Computed values

1. acetic acid adsorbed on Si(100)-(2×1), with one F on each dimer atom, associative (non-dissociative) adsorption at 0.85 nm⁻²: HSE06-D3//r2SCAN+rVV10 (remark: not checked against measurements; at best metastable, as a reacted form is lower in r2SCAN+rVV10) adsorption energy E_ads (negative = exothermic) -0.68 eV
2. EtCOOH adsorbed on amorphous SiO2 with 2.1 OSiMe3 and 2.1 OH per nm², associative (non-dissociative) adsorption at 0.69 nm⁻²: HSE06-D3//r2SCAN+rVV10 (remark: not checked against measurements; distant slab atoms move, so it may depend on the cell's size; one small patch, and a learned potential made the glass; the surface is metastable, as it has a lower form; at best metastable, as a reacted form is lower in r2SCAN+rVV10) adsorption energy E_ads (negative = exothermic) -0.77 eV
3. (3-aminopropyl)triethoxysilane adsorbed on β-Si3N4(0001) with 6.0 NH2 and 6.0 NH per nm², coverage 0.67 per nm², intact: RPBE-D3//r2SCAN+rVV10 (remark: not checked against measurements) adsorption energy E_ads (negative = exothermic) -1.05 eV
4. Sn(NMe2)4 adsorbed on Si0.5Ge0.5(100)-(2×1), with one Cl on each dimer atom, associative (non-dissociative) adsorption at 0.82 nm⁻²: HSE06-D3//r2SCAN+rVV10 (remark: not checked against measurements; the gap nearly closes, so it's sensitive to the cell and method; one random arrangement of the alloy) adsorption energy E_ads (negative = exothermic) -0.63 eV
5. SiMe3F adsorbed on amorphous Al2O3 with 7.2 OH per nm², associative (non-dissociative) adsorption at 0.90 nm⁻²: ωB97M-V//r2SCAN+rVV10 (remark: not checked against measurements; one small patch, and a learned potential made the glass; the surface is metastable, as it has a lower form) adsorption energy E_ads (negative = exothermic) -0.87 eV
6. adsorbed MoOI3 on Si-terminated tetragonal MoSi2(112): rev-vdW-DF2 (remark: this method missed its lab check; some starts fell apart, so it may be short-lived) E_ads (negative if bound) -4.04 eV, formation energy relative to Mo(s), HI(g), H2O(g) and H2(g) -4.78 eV
7. SiF4 adsorbate on the clean (110) face of rutile-structured TiO2, associative (non-dissociative) adsorption at 0.87 nm⁻²: HSE06-D3//r2SCAN+rVV10 (remark: not checked against measurements; depends on the slab's thickness; at best metastable, as a reacted form is lower in r2SCAN+rVV10) adsorption energy E_ads (negative = exothermic) -0.66 eV
8. tBuCOOH adsorbed on hydroxylated monoclinic ZrO2(-111), with 4.5 bridging OH per nm², associative (non-dissociative) adsorption at 0.75 nm⁻²: r2SCAN+rVV10 in VASP (remark: not checked against measurements; at best metastable, as a reacted form is lower in r2SCAN+rVV10) adsorption energy E_ads (negative = exothermic) -1.50 eV